rev-vdW-DF2 run on the reaction MoI4* + SiCl3* → MoI3* + SiCl3I* on Mo/Si-terminated tetragonal MoSi2(110) finished: dTS(Mo-I), breaking bond = 3.68 angstrom, I-Si bond length in the transition state (forming bond) = 2.93 angstrom, magnitude of the imaginary vibrational wavenumber at the saddle point, slab kept rigid = 37 cm^-1, net adsorbate charge at the transition state from Bader analysis = -1.27 e, ZPE(TS) − ZPE(reactant state) = -0.01 eV
rev-vdW-DF2 run on MoOI(ads) → MoO(ads) + I(ads) on Si-terminated Mo5Si3(110) finished: dTS(Mo-I), breaking bond = 5.21 angstrom, magnitude of the imaginary vibrational wavenumber at the saddle point, slab kept rigid = 45 cm^-1, net adsorbate charge at the transition state from Bader analysis = -0.17 e, ZPE(TS) − ZPE(reactant state) = 0.00 eV